Si5C3, sheet; PBEsol (remark: doubtful: the cell and its end members may not have kept one structure); energy of mixing from C and Si as such sheets 240.1 meV/atom